Computed values

With HSE06+D3(BJ), we obtain for rhombohedral Sb2Te3 (+1.2% shear strain between [1-100] and [11-20]) (remark: doubtful: the gap is so narrow that the bands may be crossed or inverted) a calculated E_g^dir of 0.123 eV.

With DFT-HSE06, we obtain for cubic spinel Zn2GeO4 (Fd-3m) a calculated E_g^dir of 3.470 eV. Experiment gives Zn2GeO4 (willemite, R-3) a band gap of 4.6 eV.